Computed values

| Formula | Space group | Theory | Remark | E_form [eV atom⁻¹] | measured |
|---|---|---|---|---|---|
| Sm₂V₁₇C₃ | R3̄m | PBE | - | -0.08 | - |
| BeAl₂P₂S | P6̄m2 | r2SCAN | - | -0.41 | - |
| Ga3PAs2 | P63mc | PBEsol | - | -0.32 | - |
| SrNi₂As₂ | P4/nmm | MACE-MPA-0 (machine-learned potential) | - | -0.65 | - |
| RuIrPtNi | Pmmm | vdW-DF-cx | - | 0.10 | - |
| AuGa₂ | P4/mmm | r2SCAN | doubtful: it includes the strain energy of another functional's geometry | -0.07 | - |
| NaAgGa₈ | C2/m | PBEsol | - | -0.04 | - |
| K2TaSbO6 | Fm-3m | SevenNet-0 (machine-learned potential) | - | -2.14 | - |
| LaVGe4 | F222 | WC | doubtful: it includes the strain energy of another functional's geometry | -0.07 | - |
| ordered Sn₀.₅Ge₀.₅O₂ | P3̄m1 | MACE-MPA-0 (machine-learned potential) | doubtful: it includes the strain energy of another functional's geometry | -1.57 | - |
| ZrTiWSi₆ | P2 | LDA | doubtful: it includes the strain energy of another functional's geometry | -0.55 | - |
| In₄Al₂B₂Sb₃As₅ | Amm2 | PBE | doubtful: it includes the strain energy of another functional's geometry | 0.01 | - |
| Cu₅AgSn₂ | Pmm2 | PBE | - | 0.03 | - |
| PtMo₃Se₅Te₃ | P3m1 | PBE | doubtful: it includes the strain energy of another functional's geometry | -0.34 | - |
| D03 Fe₃Si | - | PBEsol | - | -0.39 | formation enthalpy = -93.8 kJ/mol (298 K) |
| Bi₅SbSe₄Te₅ | Cm | r²SCAN+D4 | doubtful: it includes the strain energy of another functional's geometry | -0.30 | - |